First-principles data

MnO (space group I-4m2, No. 119); r²SCAN; mass density: 4.62 g/cm^3; E_hull (compound itself excluded from the hull): -74 meV atom⁻¹; atomization energy per atom: 4.95 eV/atom [experiment: MnO (Fm-3m): cohesive energy 219 kcal/mol (six-coordinate structure); MnO (manganosite, cubic, Fm-3m): density 5.364 g/cm³ (specific gravity)]
Lu2HfS5 (space group Cmcm, No. 63); HSE; theoretical direct band gap: 2.95 eV; theoretical SOC-corrected band gap: 2.72 eV
CsKS (space group F-43m, No. 216); r²SCAN+rVV10, without spin-orbit coupling; electron effective mass: 0.35 mₑ
CdTiSnS4Cl2 (space group P3m1, No. 156); r²SCAN+rVV10; mass density: 3.96 g/cm^3; E_hull (compound itself excluded from the hull): 40 meV atom⁻¹; atomization energy per atom: 3.85 eV/atom